Ti2CN (space group I41/amd), Ta migration by the vacancy mechanism, an ordered alloy, on Ti's site, paired with a vacancy of Ti / optB86b-vdW on r²SCAN geometries (remark: not checked against measurements; activation energies built on it missed their lab check) / migration barrier (along [100]) 4.86 eV / upper bound on the migration barrier (in all three dimensions) 5.58 eV / top of the highest hop in which the guest moves (above the lowest guest-vacancy pair) 4.86 eV
RuTi (space group Pm-3m), Li diffusing by the vacancy mechanism, substitutional on the Ru site, paired with V_Ru / RPBE on r²SCAN geometries (remark: not checked against measurements; an upper bound; activation energies built on it missed their lab check) / migration barrier (in all three dimensions) 3.86 eV / top of the highest hop in which the guest moves (above the lowest guest-vacancy pair) 2.42 eV
NbAl3 (space group I4/mmm), Cd migration by the vacancy mechanism, on Al's site, paired with a vacancy of Al / PBEsol on r²SCAN geometries (remark: not checked against measurements; activation energies built on it missed their lab check) / migration barrier (within the (001) plane) 0.95 eV / upper bound on the migration barrier (in all three dimensions) 1.35 eV / top of the highest hop in which the guest moves (above the lowest guest-vacancy pair) 0.95 eV
cubic Y2O3, migration of the Co interstitial, path: the lowest for long-range travel, charge +1 / r2SCAN (remark: not checked against measurements) / migration barrier 1.09 eV / migration volume (positive if pressure raises the barrier) 2.7 Å³
Re (space group P63/mmc), Os diffusing by the vacancy mechanism, substitutional on the Re site, paired with V_Re / RPBE on r²SCAN geometries (remark: not checked against measurements) / migration barrier (in all three dimensions) 2.11 eV / top of the highest hop in which the guest moves (above the lowest guest-vacancy pair) 2.11 eV / solute-vacancy binding energy (positive if they attract) 0.02 eV
RuSi (space group Pm-3m), In diffusing by the vacancy mechanism, substitutional on the Ru site, paired with V_Ru / RPBE on r²SCAN geometries (remark: not checked against measurements; activation energies built on it missed their lab check) / migration barrier (in all three dimensions) 3.13 eV / top of the highest hop in which the guest moves (above the lowest guest-vacancy pair) 3.13 eV
Ni2Al3 (space group P-3m1), Ru diffusing by the vacancy mechanism, substitutional on the Al site, paired with V_Al / RPBE on r²SCAN geometries (remark: not checked against measurements; activation energies built on it missed their lab check) / migration barrier (within the (001) plane) 1.33 eV / upper bound on the migration barrier (in all three dimensions) 1.47 eV / top of the highest hop in which the guest moves (above the lowest guest-vacancy pair) 1.35 eV
TiSi2 (space group Cmcm), migration of the Au interstitial, lattice constants a < c < b / RPBE on r²SCAN geometries (remark: not checked against measurements) / migration barrier (along [100]) 1.31 eV / migration barrier (within the (010) plane) 1.31 eV / upper bound on the migration barrier (in all three dimensions) 2.49 eV / solution energy at the highest saddle (against bulk Au) 5.06 eV
ZrB2 (space group P6/mmm), migration of the Pt interstitial / PBEsol on r²SCAN geometries (remark: not checked against measurements; a lower path may be missing) / migration barrier (within the (001) plane) 4.30 eV / upper bound on the migration barrier (in all three dimensions) 4.34 eV / migration barrier as a true interstitial, never resting on a host atom's site 0.45 eV
NiAl (space group Pm-3m), vanadium diffusing by the vacancy mechanism, substitutional on the Al site, paired with V_Al / r2SCAN (remark: not checked against measurements; activation energies built on it missed their lab check) / migration barrier (in all three dimensions) 2.16 eV / top of the highest hop in which the guest moves (above the lowest guest-vacancy pair) 2.16 eV
HfB2 (space group P6/mmm), Pt migration by the vacancy mechanism, on Hf's site, paired with a vacancy of Hf / optB86b-vdW on r²SCAN geometries (remark: not checked against measurements; an upper bound; activation energies built on it missed their lab check) / migration barrier (within the (001) plane) 4.81 eV / upper bound on the migration barrier (in all three dimensions) 8.51 eV / top of the highest hop in which the guest moves (above the lowest guest-vacancy pair) 1.10 eV
diffusion of the interstitial N along the (112)[1-10] symmetric tilt grain boundary in C11b WSi2 / r2SCAN (remark: not checked against measurements) / migration barrier (along [1-10]) 0.93 eV / migration barrier (along [11-1]) 1.16 eV / migration barrier in the easiest direction minus the bulk's 0.05 eV / migration barrier in the easiest direction minus the bulk's, plus the segregation energy -1.43 eV
ZrSi2 (space group Cmcm), Nb migration by the vacancy mechanism, on Zr's site, paired with a vacancy of Zr, axes c < a < b / RPBE on r²SCAN geometries (remark: not checked against measurements; activation energies built on it missed their lab check) / migration barrier (within the (010) plane) 5.04 eV / upper bound on the migration barrier (in all three dimensions) 5.40 eV / top of the highest hop in which the guest moves (above the lowest guest-vacancy pair) 5.04 eV
Pd2Si (space group P-62m), Os diffusing by the vacancy mechanism, substitutional on the Pd site, paired with V_Pd / r2SCAN (remark: not checked against measurements; activation energies built on it missed their lab check) / migration barrier (along [001]) 1.52 eV / upper bound on the migration barrier (in all three dimensions) 1.86 eV / top of the highest hop in which the guest moves (above the lowest guest-vacancy pair) 1.52 eV
Mo2C (space group Pbcn), migration of the In interstitial, lattice constants a < c < b / r2SCAN (remark: not checked against measurements) / migration barrier (along [001]) 0.68 eV / migration barrier (in all three dimensions) 1.75 eV / solution energy at the highest saddle (against bulk In) 8.34 eV
Ta (space group Im-3m), Li diffusing by the vacancy mechanism, substitutional on the Ta site, paired with V_Ta / optB86b-vdW on r²SCAN geometries (remark: not checked against measurements) / migration barrier (in all three dimensions) 0.83 eV / top of the highest hop in which the guest moves (above the lowest guest-vacancy pair) 0.34 eV / solute-vacancy binding energy (positive if they attract) 0.26 eV
diffusion of the pair of substitutional P and a vacancy on Si sites along the Σ5 (310)[001] symmetric tilt grain boundary in fluorite CoSi2 / r2SCAN (remark: not checked against measurements; a path might leave an antisite behind; a lower path may exist) / migration barrier (along [001]) 2.39 eV / migration barrier in the easiest direction minus the bulk's 0.39 eV / migration barrier in the easiest direction minus the bulk's, plus the segregation energy -1.51 eV
diffusion of the interstitial C along the coincidence interface of Si-terminated CoSi2(111) with bcc Ta(110), commensurate 5:8 supercell, rotated 24.7°, with Ta strained 0.5%/-1.5% / PBEsol (remark: the same calculation in r2SCAN missed its lab check; an idealized interface; the defect probably lies lower away from the interface) / migration barrier (along [-101]) 1.34 eV / migration barrier (along [1-21]) 1.34 eV
TaN (space group P-6m2), Be diffusing by the vacancy mechanism, substitutional on the N site, paired with V_N / optB86b-vdW on r²SCAN geometries (remark: not checked against measurements; activation energies built on it missed their lab check) / migration barrier (within the (001) plane) 3.51 eV / upper bound on the migration barrier (in all three dimensions) 5.72 eV / top of the highest hop in which the guest moves (above the lowest guest-vacancy pair) 0.80 eV
RhAl (space group Pm-3m), W diffusing by the vacancy mechanism, substitutional on the Al site, paired with V_Al / optB86b-vdW on r²SCAN geometries (remark: not checked against measurements; activation energies built on it missed their lab check) / migration barrier (in all three dimensions) 3.37 eV / top of the highest hop in which the guest moves (above the lowest guest-vacancy pair) 3.37 eV
cubic BAs (space group F-43m), He migration by the interstitial mechanism, path: the lowest for long-range travel, charge 0 / HSE06 (remark: not checked against measurements) / migration barrier 1.27 eV / migration volume (positive if pressure raises the barrier) 2.2 Å³ / slope of the migration barrier with tensile biaxial strain in the (001) plane -30 meV/% / slope of the migration barrier with tensile strain under uniaxial stress along [110] (minimum over orientations) -48 meV/% / slope of the migration barrier with tensile strain under uniaxial stress along [110] (maximum over orientations) 19 meV/%
ZB InP, Zr–vacancy pair moving on the In sublattice, path: the lowest for long-range travel, charge -2 / HSE06 / migration barrier 1.67 eV
Ti5Si3 (space group P63/mcm), Y diffusing by the vacancy mechanism, substitutional on the Ti site, paired with V_Ti / PBEsol on r²SCAN geometries (remark: not checked against measurements; an upper bound; activation energies built on it missed their lab check) / migration barrier (along [001]) 2.79 eV / upper bound on the migration barrier (in all three dimensions) 4.13 eV / top of the highest hop in which the guest moves (above the lowest guest-vacancy pair) 1.55 eV
Ru2Al3 (space group I4/mmm), Sb migration by the vacancy mechanism, on Al's site, paired with a vacancy of Al / r2SCAN (remark: not checked against measurements; an upper bound; activation energies built on it missed their lab check) / migration barrier (within the (001) plane) 1.77 eV / upper bound on the migration barrier (in all three dimensions) 4.11 eV / top of the highest hop in which the guest moves (above the lowest guest-vacancy pair) 1.49 eV